Calculated properties

We ran ωB97X-D3(BJ) on gaseous Si(CH2SiMe3)(OMe)3⁺ (doublet, in loosely held pieces, cation of: trimethoxy(trimethylsilylmethyl)silane) and found that its Hirshfeld charge of the central Si atom is 0.57 e and its Hirshfeld spin population on the central Si atom is 0.01.
We ran ωB97X-D3(BJ) on gaseous Si(SiH3)3⁺ (singlet, cation of: tris(silyl)silicon) and found that its Hirshfeld charge of the central Si atom is 0.34 e and its Hirshfeld charge on each silyl ligand is 0.22 e.
When gaseous SiH3(CH2SiMe3)⁺ (doublet, cation of: (trimethylsilylmethyl)silane) is calculated with ωB97X-D3(BJ), the Hirshfeld charge of the central Si atom is 0.42 e, the lowest Hirshfeld charge on a terminal H atom bonded to the central Si is -0.04 e, the max q_Hirshfeld(terminal H on central Si) is -0.02 e, the Hirshfeld charge on the trimethylsilylmethyl ligand is 0.68 e, the Hirshfeld spin population on the central Si atom is 0.11 and the min. Hirshfeld spin pop. per terminal H on central Si is 0.00.